DFT results

HSE06 predicts that Zn on Ga's site next to Zn on Ga's site in zinc-blende GaP in F-43m has a spin magnetic moment in the 0 charge state of 0 Bohr magnetons, a spin magnetic moment in the -1 charge state of 1 Bohr magnetons and a spin magnetic moment in the -2 charge state of 0 Bohr magnetons. r2SCAN+rVV10 gives a self-localized hole in In3AlSb4 in P-43m (remark: no self-trapped carrier was found) a trapping energy of 0.00 eV. r2SCAN+rVV10 gives a (110)-oriented surface of Ba3In2P4 in C2/c (terminated by Ba over P) a surface energy σ of 0.78 J m⁻². r2SCAN with HSE06 band edges predicts that O on N's site in Mg4TiN4 in P-1 (site 2i at 0.34 0.32 0.53) (remark: further charges may be stable) has a (+/0) defect level below the bottom of the conduction band of 0.04 eV.